compound  symmetry  system  method  remark  surface energy σ [J m⁻²]
KP$_{2}$Rh$_{2}$  I4/mmm  (001) surface  r2SCAN  -  0.39
As$_{3}$NSn$_{2}$Zn$_{2}$  C2  (001) surface  r2SCAN  -  0.61
Ba4UN4  C2/m  (101) surface  r2SCAN  -  0.37
HfFeAl  Amm2  (100) surface  r2SCAN  -  1.94
La$_{12}$Ni$_{6}$Pb  Im$\bar{3}$  (310) surface, spin-paired calculation  r2SCAN  -  0.93
As$_{2}$HfTi$_{2}$Zr  I4mm  (001) surface  r2SCAN  -  1.98
O$_{3}$Sr$_{2}$Zn  C2/c  (11$\bar{1}$) surface  r2SCAN  -  0.96
AlHf$_{3}$N$_{2}$  P6$_{3}$/mmc  (20$\bar{2}$1) surface  r2SCAN  -  1.93
MnSi$_{2}$Sm  Cmcm  (170) surface  r2SCAN  -  1.35
Ba$_{2}$Cu$_{2}$S$_{3}$  C2/m  (11$\bar{2}$) surface  r2SCAN  -  0.32
BiO$_{6}$RuTi  P312  (11$\bar{2}$2) surface  r2SCAN  -  0.73
B$_{2}$GdRu$_{3}$  P6/mmm  (11$\bar{2}$0) surface  r2SCAN  -  2.26
BaCu4As2  R-3m  (10-14) surface  r2SCAN+rVV10  -  0.87
CaIr2O6  P-31m  (10-12) surface  r2SCAN  perhaps lowered by a distortion  0.91
Ag$_{4}$Zr$_{3}$  I4/mmm  (001) surface  r2SCAN  -  1.39
AgAlMg$_{2}$Se$_{4}$  I$\bar{4}$2m  (110) surface  r2SCAN  -  0.50
B$_{2}$CoFe$_{4}$Si  I4/mcm  (310) surface  r2SCAN  -  2.42
CPbTh$_{2}$  R$\bar{3}$m  (10$\bar{1}$7) surface  r2SCAN  -  1.13
AgBiPd$_{3}$  P2$_{1}$/m  (20$\bar{1}$) surface  r2SCAN+rVV10  -  1.23
MgRh2P  Pnma  (110) surface  r2SCAN  -  1.48
inverse perovskite CInSc$_{3}$  -  (310) surface  r2SCAN  -  1.93
S$_{3}$Sr$_{2}$Zn  Pnma  (101) surface  r2SCAN  -  0.62
MnP-type PdGe  Pnma  (001) surface  PBEsol  -  1.29
Y2AlGe2Si  Pnma  (001) surface  r2SCAN  -  0.97